First-principles data

Compound; Space group; Functional; Remark; Result
MgAu2F8; C2/m, #12; r2SCAN+rVV10; -; "energy cost of exfoliation per unit area (ΔE_exf) 23.6 meV/Å²; exfoliation energy per atom 61 meV/atom; monolayer ionization energy 8.45 eV; electron affinity (EA) of a single layer 5.98 eV"
Ba2AuSi; R3m, #160; r2SCAN+rVV10; -; "energy cost of exfoliation per unit area (ΔE_exf) 38.5 meV/Å²; exfoliation energy per atom 169 meV/atom; Fermi-level DOS of the isolated layer 0.72 per eV per atom; work function of the layer 2.97 eV; net magnetisation M of the isolated layer 1.04 μB per formula unit"
Nd2(C3H2O6)3·6H2O; R32, #155; r2SCAN+rVV10; 4f levels left out; "energy cost of exfoliation per unit area (ΔE_exf) 43.3 meV/Å²; exfoliation energy per atom 66 meV/atom; exfoliation energy of the unrelaxed monolayer 84.3 meV/Å²; monolayer ionization energy 6.47 eV"
Ba2MgPd2Al; Ibam; r2SCAN+rVV10; -; "energy cost of exfoliation per unit area (ΔE_exf) 32.6 meV/Å²; exfoliation energy per atom 103 meV/atom; Fermi-level DOS of the isolated layer 0.64 per eV per atom; work function of the layer 2.27 eV; layer thickness between outermost atomic planes 5.98 Å"
yttrium monoxide; P-3m1, #164; r2SCAN+rVV10; -; "energy cost of exfoliation per unit area (ΔE_exf) 125.8 meV/Å²; exfoliation energy per atom 377 meV/atom; work function of the layer 3.77 eV; net magnetisation M of the isolated layer 0.99 μB per formula unit; layer thickness between outermost atomic planes 2.82 Å"
C7H4AgNO2S2; P2_1/c, #14; r2SCAN+rVV10; -; "energy cost of exfoliation per unit area (ΔE_exf) 13.3 meV/Å²; exfoliation energy per atom 13 meV/atom; monolayer ionization energy 4.75 eV; electron affinity (EA) of a single layer 2.92 eV"
Bi(HSeO3)(SeO3); Cc, #9; r2SCAN+rVV10; -; "energy cost of exfoliation per unit area (ΔE_exf) 32.3 meV/Å²; exfoliation energy per atom 61 meV/atom; exfoliation energy of the unrelaxed monolayer 48.6 meV/Å²; vacuum potential jump across the isolated layer 0.67 eV"
erbium chloride; C2/m, #12; r2SCAN+rVV10; 4f levels left out; "energy cost of exfoliation per unit area (ΔE_exf) 9.8 meV/Å²; exfoliation energy per atom 48 meV/atom; monolayer ionization energy 8.71 eV; electron affinity (EA) of a single layer 2.99 eV; layer thickness between outermost atomic planes 2.94 Å"
Ca4C3S; R3m, #160; r2SCAN+rVV10; -; "energy cost of exfoliation per unit area (ΔE_exf) 88.9 meV/Å²; exfoliation energy per atom 155 meV/atom; exfoliation energy relative to a lower-energy bulk stacking 89.9 meV/Å²; Fermi-level DOS of the isolated layer 0.62 per eV per atom; vacuum potential jump across the isolated layer 0.04 eV"
AgSbS3; R-3, #148; r2SCAN+rVV10; -; "energy cost of exfoliation per unit area (ΔE_exf) 22.9 meV/Å²; exfoliation energy per atom 83 meV/atom; monolayer ionization energy 6.17 eV; electron affinity (EA) of a single layer 5.24 eV"
AgC3N2H6S; P-1, #2; r2SCAN+rVV10; -; "energy cost of exfoliation per unit area (ΔE_exf) 18.6 meV/Å²; exfoliation energy per atom 29 meV/atom; monolayer ionization energy 4.98 eV; electron affinity (EA) of a single layer 1.51 eV"
BaGe2Br6; C2/m; r2SCAN+rVV10; -; "energy cost of exfoliation per unit area (ΔE_exf) 14.8 meV/Å²; exfoliation energy per atom 58 meV/atom; monolayer ionization energy 6.18 eV; electron affinity (EA) of a single layer 3.63 eV"
BaSrPdZn; R3m; r2SCAN+rVV10; -; "energy cost of exfoliation per unit area (ΔE_exf) 40.7 meV/Å²; exfoliation energy per atom 175 meV/atom; exfoliation energy relative to a lower-energy bulk stacking 41.1 meV/Å²; Fermi-level DOS of the isolated layer 0.78 per eV per atom; vacuum potential jump across the isolated layer 0.10 eV"
CaCo2Cl6; C2/m; r2SCAN+U+rVV10; -; "energy cost of exfoliation per unit area (ΔE_exf) 11.3 meV/Å²; exfoliation energy per atom 30 meV/atom; exfoliation energy relative to a lower-energy bulk stacking 12.9 meV/Å²; monolayer ionization energy 7.83 eV"
C6H18CoHgN4Sb2Se5; P-1; r2SCAN+rVV10; -; "energy cost of exfoliation per unit area (ΔE_exf) 19.4 meV/Å²; exfoliation energy per atom 21 meV/atom; monolayer ionization energy 3.79 eV"
iron oxychloride; Pmmn, #59; r2SCAN+U+rVV10; -; "energy cost of exfoliation per unit area (ΔE_exf) 14.7 meV/Å²; exfoliation energy per atom 30 meV/atom; monolayer ionization energy 7.81 eV; electron affinity (EA) of a single layer 5.62 eV"